Simulation summary

crystal, space group, case, method, remark, result
monoclinic ordered Sn0.25Ge0.125Si0.625, Pm, +4.5% isotropic strain within the (100) plane, DFT (r2SCAN), -, longest distance from Si to its first shell of neighbours 2.652 Å; strain normal to the (100) plane -1.894 %
orthorhombic CoCu, Pmm2, -0.75% isotropic strain within the (001) plane, MEAM (force field), -, "energy relative to the unstrained cell 0.974 meV/atom; mean in-plane stress, positive in tension -1.885 GPa"
hexagonal ZrN, P63/mmc, -, DFT-PBEsol, doubtful: it includes the strain energy of another functional's geometry, energy relative to the rocksalt structure 372.4 meV/atom
AsSbSeTe2, -, two-dimensional crystal, PW91, doubtful, ionization potential 5.65 eV
tetragonal WPt3, I4/mmm, -, DFT (r2SCAN), -, lowest optical phonon at the zone centre (negative if imaginary) 101.0 cm⁻¹
monoclinic SnWO5, Pm, -, PET-OMAD-S+D3(BJ) (machine-learned potential), without LO-TO splitting, top optical phonon 882 cm⁻¹
trigonal InGa2BSb4, P3m1, -, DFT-PBEsol, -, calculated band gap 0.00 eV
hexagonal HfMo2N3, P-6m2, -, RPBE, -, density of states within about 0.4 eV of the Fermi level 0.401 states/eV per atom
orthorhombic ordered Cd0.2Hg0.4Zn0.4S, Imm2, -, DFT-PBE, -, energy of formation -0.48 eV per atom
Ge2SiN4, Cc, -1.5% biaxial strain in the (010) plane, optB86b-vdW, -, mean electron mass 0.31 electron masses
orthorhombic GaB5As6, Pmm2, uniaxially strained by -1% along [001], DFT (r2SCAN), -, lattice constant a 3.479 Å; lattice constant b 10.53 Å; lattice constant c 4.894 Å; density 5.309 g/cm³; mean distance to the nearest neighbour 2.101 Å; shortest distance from As to its first shell of neighbours 2.053 Å
rhombohedral ordered Sc0.4In0.4Al0.2N, R3m, -, PET-OMAD-S (machine-learned potential), without LO-TO splitting, top optical phonon 655 cm⁻¹
ReWS3Se, P3m1, -, LDA (VWN), -, net moment 0.07 μB per atom
tetragonal Pb2SnTiO6, P4/mmm, -, DFT-PBEsol, -, volume 12.8 Å³ per atom
orthorhombic MnCoNi2, Pmmm, uniaxially strained by -2% along [100], MEAM (force field), -, volume 11.2 Å³ per atom
HfNbV2O8, P2/m, "+4.5% biaxial strain in the (001) plane, other dimensions held", DFT (LDA), -, net moment 0.25 μB per atom